W4Nb2C3Si3 (P3m1)
functional: TM
D(E) averaged from about 0.4 eV below to about 0.4 eV above E_F: 0.472 states/eV per atom

Zr2PSeS (P2/m, No. 10)
functional: HSE06+D3(BJ)
D(E) averaged from about 0.4 eV below to about 0.4 eV above E_F: 0.252 states/eV per atom
Voigt–Reuss–Hill shear modulus: 42.70 GPa
Hill Young's modulus E_H: 104.8 GPa
highest Γ-point phonon frequency of the simulation cell: 411.9 1/cm
energy relative to the composition-weighted average of Zr2PS2 and Zr2PSe2 in their R-3m forms: 0.905 meV/atom
Poisson's ratio (Hill): 0.227

Y2La4Pd3Pt3 (I4/mmm, No. 139), on the lattice of Ca2La4Pd3Pt3
functional: r2SCAN+SOC
D(E) averaged from about 0.4 eV below to about 0.4 eV above E_F: 0.688 states/eV per atom

Zr2PSe2 (C2/m, No. 12)
functional: HSE06+D3(BJ)
D(E) averaged from about 0.4 eV below to about 0.4 eV above E_F: 0.253 states/eV per atom
highest Γ-point phonon frequency of the simulation cell: 402.0 1/cm

SnGeSi4 (P3m1, No. 156)
functional: SCAN+rVV10
D(E) averaged from about 0.4 eV below to about 0.4 eV above E_F: 0.071 states/eV per atom

La2GaSi3 (C2)
functional: HSE06 hybrid DFT
D(E) averaged from about 0.4 eV below to about 0.4 eV above E_F: 0.313 states/eV per atom

Sc6Sb2PS3 (C2/m)
functional: MGGAC
D(E) averaged from about 0.4 eV below to about 0.4 eV above E_F: 0.401 states/eV per atom

Mo3PtSe8 (R-3, No. 148)
functional: HSE06 hybrid DFT
D(E) averaged from about 0.4 eV below to about 0.4 eV above E_F: 0.182 states/eV per atom
spin polarization near the Fermi level: -72.09 %
maximum site-projected spin moment: 1.709 Bohr magnetons

AgPS (Pnma, No. 62), at 4.5 GPa
functional: DFT (PBEsol)
D(E) averaged from about 0.4 eV below to about 0.4 eV above E_F: 0.067 states/eV per atom

Ti3NbC2 (R-3m, No. 166)
functional: HSE06 hybrid DFT
D(E) averaged from about 0.4 eV below to about 0.4 eV above E_F: 0.526 states/eV per atom

AlPt (Pmma, No. 51)
functional: TM
D(E) averaged from about 0.4 eV below to about 0.4 eV above E_F: 0.317 states/eV per atom

WS2O (P6/mmm)
functional: SOGGA
D(E) averaged from about 0.4 eV below to about 0.4 eV above E_F: 0.370 states/eV per atom
highest Γ-point phonon frequency of the simulation cell: 610.8 1/cm

GeSn2 (P3m1, No. 156), +4.5% uniaxial strain along [0001], other dimensions held
functional: r2SCAN meta-GGA
D(E) averaged from about 0.4 eV below to about 0.4 eV above E_F: 0.141 states/eV per atom
strain energy per atom: 18.25 meV/atom
uniaxial stress (tension positive): 3.911 GPa

VFeIrNi (P-1)
functional: DFT (PBEsol)
remark: doubtful
D(E) averaged from about 0.4 eV below to about 0.4 eV above E_F: 0.733 states/eV per atom
spin polarization near the Fermi level: -25.99 %
maximum site-projected spin moment: 1.974 Bohr magnetons

Sc3Zr3Ru3CuPt2 (Imm2, No. 44)
functional: HSE12s
D(E) averaged from about 0.4 eV below to about 0.4 eV above E_F: 0.372 states/eV per atom
energy relative to the composition-weighted average of ScZrRuPt and ScZrRuCu in their F-43m forms: -30.35 meV/atom

NbWRu6Si4 (I4/mmm, No. 139)
functional: HSE06 hybrid DFT
D(E) averaged from about 0.4 eV below to about 0.4 eV above E_F: 0.346 states/eV per atom